Computed values

## MgHg3SeTe3 (space group R3m), on the lattice of CdHg3SeTe3
MS-B86bl results
remark: doubtful: the gap is so narrow that the bands may be crossed or inverted
calculated electronic band gap: 0.05 eV

## Cd2 Gd2 Ge4 Ni1 Pt1 (space group C222, No. 21)
GGA-PBEsol results
crystal density: 9.668 g/cm^3
average nearest-neighbor distance: 2.613 angstrom
lattice constant a: 5.850 angstrom
unit-cell parameter b: 10.87 angstrom
c: 5.856 angstrom
average distance from Pt to its 4 nearest neighbors: 2.639 angstrom

## Ba1 Cu1 Sn3 (space group I4mm, No. 107)
rev-vdW-DF2 results
remark: doubtful
near-Fermi-level density of states (DOS, window half-width ≈ 0.4 eV): 0.296 states/eV per atom

## rutile GeO2 (space group P42/mnm), +3% shear strain between [001] and [100]
HSE06 results
calculated electronic band gap: 3.84 eV
measured: unstrained GeO2 (rutile, P42/mnm): band gap 4.68 eV

## Mg1 Pt2 Y1 (space group P4/mmm, No. 123)
HSE06 results
calculated electronic band gap: 0.00 eV

## Au2 Nb1 (space group I4/mmm, No. 139)
r²SCAN results
remark: without LO-TO splitting
ω_max(Γ): 195 cm⁻¹

## SrMgPdSnGe (space group C2221)
HSE06 results
heat of formation: -0.63 eV per atom

## Zr2N2O (space group I4/mmm)
LDA results
remark: doubtful
hole conductivity effective mass (directional harmonic mean): 0.740 m_0

## Se3 Sn6 Te1 (space group Amm2, No. 38)
r²SCAN+rVV10 results
crystal density: 6.270 g/cm^3
average nearest-neighbor distance: 2.868 angstrom
lattice constant a: 5.757 angstrom
unit-cell parameter b: 5.748 angstrom
c: 17.24 angstrom
mean radius of the first coordination shell around the tin site: 3.504 angstrom

## BAl3P3As (space group P3m1)
mTASK results
hole conductivity effective mass (directional harmonic mean): 0.373 m_0

## magnetite (iron(II,III) oxide) (space group Fd-3m, No. 227), -1.5% uniaxial strain along [001]
GGA-PBEsol results
magnetic moment per atom: 0.86 μB per atom
measured: unstrained Fe3O4 (magnetite, Fd-3m): saturation moment per atom 0.586 μB (0 K)

## Mn1 O1 Zr3 (space group Pm-3m, No. 221), -2% uniaxial strain along [110]
GGA-PBEsol results
volume: 16.7 Å³ per atom